First-principles data

r2SCAN+rVV10 gives W(NtBu)2(NMe2)2 adsorbed on Si(111), with one H on each top Si atom (coverage 0.65 per nm², intact) a minimum nonbonded H(ads)···H(surf) distance of 2.38 Å.